First-principles data

| crystal | case | method | remark | result |
|---|---|---|---|---|
| reaction Ru(MeCp)2* + O* → Ru(cyclo[C(CH2)CHCHCHCH])(MeCp)* + OH* on Ru(0001) | - | harmonic transition-state theory on rev-vdW-DF2 | this method missed its lab check on barriers; an adsorbate's ring lies on the surface, and has nearly left its metal | log10 k_b (s⁻¹ per site, unit coverages) at 300 °C -9.6 |
| elementary step SiH3CH3(ads) → SiH2CH3(ads) + H(ads) on CsCl-structured RuSi(110) terminated by both Ru and Si, at PF3 precoverage of 3.1 nm⁻² | 0.97 nm² cell | harmonic transition-state theory on RPBE//rev-vdW-DF2 | - | log10 k_b (s⁻¹ per site, unit coverages) at 300 °C 9.8; decadic logarithm of the reactive sticking coefficient at 300 °C in the absence of blocking by the layer -3.6 |
| reaction Ir(MeCp)* → Ir(cyclo[C(CH2)CHCHCHCH])* + H* on Ir(100) | - | harmonic transition-state theory on rev-vdW-DF2 | this method missed its lab check on barriers; an adsorbate's ring lies on the surface, and has nearly left its metal; the barrier may be too low, as DFT didn't follow the whole path | log10 k_b (s⁻¹ per site, unit coverages) at 300 °C 2.7 |
| the reaction O2* → 2 O* on Si-terminated tetragonal WSi2(112) precovered with 12.9 O per nm² | 1.24 nm² cell | harmonic transition-state theory on r²SCAN+rVV10//rev-vdW-DF2 | the same calculation in rev-vdW-DF2 missed its lab check on clean surfaces' barriers; the surface itself rearranges; the layer rearranges into a higher form than its reference, and a lower one may exist; may include a further rebuilding of the surface | log10 k_b (s⁻¹ per site, unit coverages) at 300 °C -31.2 |
| splitting of an adsorbed O2 molecule into 2 O adatoms on Cl-precovered Rh(211), Cl coverage 5.6 nm⁻² | 1.07 nm² cell | harmonic transition-state theory on RPBE//rev-vdW-DF2 | the saddle is mainly another motion than the bond's breaking | log10 k_b (s⁻¹ per site, unit coverages) at 300 °C -2.0 |
| SiH2I2* → SiH2I* + I* on Co/Si-terminated CoSi(100) with 0.6 iPr-dad per nm² | 1.56 nm² cell, iPr-dad: 1,4-diisopropyl-1,4-diazabutadiene | harmonic transition-state theory on optB88-vdW//rev-vdW-DF2 | the same calculation in rev-vdW-DF2 missed its lab check on clean surfaces' barriers | log10 k_b (s⁻¹ per site, unit coverages) at 300 °C 6.3; decadic logarithm of the reactive sticking coefficient at 300 °C in the absence of blocking by the layer 0.0 |
| SiH2Cl–H bond-breaking step SiH3Cl* → SiH2Cl* + H* on Si-terminated NbSi2(10-12) with 3.9 N(CH3)2 nm⁻² preadsorbed | 1.53 nm² cell | harmonic transition-state theory on rev-vdW-DF2 | this method missed its lab check on clean surfaces' barriers; the layer rearranges into a higher form than its reference, and a lower one may exist | log10 k_b (s⁻¹ per site, unit coverages) at 300 °C 5.0 |